{"compound": "InGa5TeSe3S2", "space_group": "Cm", "method": "rev-vdW-DF2", "ΔHf [eV atom⁻¹]": -0.54}
{"compound": "Bi2S2Te", "space_group": "R3m", "system": "ultrathin sheet, 1 monolayer", "method": "r²SCAN+D3(BJ)", "energy of cleavage [J/m²]": 0.34}
{"compound": "ordered Sn0.25Ge0.75O2", "space_group": "C2", "system": "germanium-site gallium (Ga_Ge) (site 2 of 2), substituted fraction x = 1/6", "method": "PBEsol+D3(BJ)", "remark": "doubtful: it includes the strain energy of another functional's geometry", "substitution energy [eV]": 2.06}
{"compound": "Ca3Ir2Ge4 (010) surface", "space_group": "C2/m", "system": "film thickness 8.6 Å", "method": "PBEsol", "near-Fermi-level density of states (DOS, window half-width ≈ 0.2 eV) [states/eV per atom]": 0.488}
{"compound": "KCaBiI6", "space_group": "P312", "method": "r²SCAN", "average electron effective mass [m0]": 1.05}
{"compound": "spinel CdRh2O4", "system": "neutral rhodium-site vacancy (V_Rh), calculated in a cell of 28 atoms", "method": "LDA", "remark": "doubtful: the moment doesn't fit the electron count, so bands are partly filled on this k-mesh", "net magnetic moment of the simulation cell (spin only) [μB]": 0.646, "largest local magnetic moment (spin contribution) [μB]": 0.106}
{"compound": "CaPt3P", "space_group": "Pm", "system": "neutral Ca vacancy, 30-atom cell", "method": "vdW-DF3-opt1", "near-Fermi-level density of states (DOS, window half-width ≈ 0.4 eV) [states/eV per atom]": 0.413}
{"compound": "OsSbTe", "space_group": "P21/c", "method": "r²SCAN", "ΔHf [eV atom⁻¹]": -0.13}
{"compound": "InS", "space_group": "Pnnm", "system": "Ge substituting for S, 1 in 16", "method": "PBEsol", "remark": "doubtful: it relaxed to a cell whose proportions differ from the given one's by over 8%", "substitution energy [eV]": 2.76}
{"compound": "Bi2Se3 (bismuth selenide)", "space_group": "R-3c", "experiment": "Bi2Se3 (R-3m): formation enthalpy -33.45 kcal/mol (298 K, thermochemical measurement)", "method": "PBEsol", "ΔHf [eV atom⁻¹]": -0.30}
{"compound": "WReSe4", "system": "ultrathin sheet", "method": "r²SCAN", "near-Fermi-level density of states (DOS, window half-width ≈ 0.4 eV) [states/eV per atom]": 0.374}
{"compound": "BaZnGa", "space_group": "P63/mmc", "system": "neutral zinc-on-gallium antisite defect (Zn_Ga), calculated in a cell of 24 atoms", "method": "r²SCAN", "near-Fermi-level density of states (DOS, window half-width ≈ 0.4 eV) [states/eV per atom]": 0.770}
{"compound": "YSc2Al", "space_group": "P4/mmm", "method": "HSE06", "near-Fermi-level density of states (DOS, window half-width ≈ 0.4 eV) [states/eV per atom]": 1.021}
{"compound": "Rb2MgCl2Br2 (100) surface", "space_group": "I4/mmm", "system": "film thickness 12.5 Å", "method": "HSE06", "electron affinity χ [eV]": 1.65}
{"compound": "Cs2TeCl4Br2", "space_group": "I4/mmm", "method": "PBEsol", "ΔHf [eV atom⁻¹]": -1.35}
{"compound": "ordered Ge2Sb2S2.5Te2.5", "space_group": "P1", "system": "sulfur-site chlorine (Cl_S) (site 4 of 5), substituted fraction x = 1/10", "method": "HSE06", "remark": "doubtful: it includes the strain energy of another functional's geometry", "substitution energy [eV]": -0.16}
{"compound": "Sn5Ge3Si4", "space_group": "Pm", "method": "r²SCAN", "near-Fermi-level density of states (DOS, window half-width ≈ 0.4 eV) [states/eV per atom]": 0.077}
{"compound": "Ca9Sn3O2", "space_group": "P-3m1", "system": "Sr substituting for Ca (14-fold site), 1 in 18", "method": "r²SCAN", "substitution energy [eV]": 0.26}
{"compound": "TiTaW14", "space_group": "Cmmm", "system": "neutral tungsten-site vacancy (V_W) (site 5 of 6), supercell size: 32 atoms, reference: pure elements", "method": "PBEsol", "energy of formation [eV]": 4.54}
{"compound": "ordered MoS0.25SeTe0.75", "space_group": "Cm", "system": "neutral molybdenum-on-tellurium antisite defect (Mo_Te) (site 1 of 3), calculated in a cell of 24 atoms", "method": "BEEF-vdW", "net magnetic moment of the simulation cell (spin only) [μB]": 1.998, "largest local magnetic moment (spin contribution) [μB]": 1.299}
{"compound": "Cu4Ge", "space_group": "P4/nbm", "method": "WC", "near-Fermi-level density of states (DOS, window half-width ≈ 0.4 eV) [states/eV per atom]": 0.271}
{"compound": "SrAg4Ge2 (100) surface", "space_group": "Cmmm", "system": "film thickness 4.4 Å", "method": "HSE06", "vacuum work function [eV]": 3.45}
{"compound": "NiCu5Al4", "space_group": "Cm", "system": "neutral copper-site vacancy (V_Cu) (next to 6 Al, 4 Cu and 2 Ni), calculated in a cell of 30 atoms", "method": "PBEsol", "near-Fermi-level density of states (DOS, window half-width ≈ 0.4 eV) [states/eV per atom]": 0.334}
{"compound": "MgY8S4", "space_group": "C2/m", "system": "neutral carbon at an interstitial site (C_i), supercell size: 26 atoms, reference: pure elements", "method": "PBEsol", "remark": "doubtful: it relaxed to a cell whose proportions differ from the given one's by over 8%", "energy of formation [eV]": -0.88}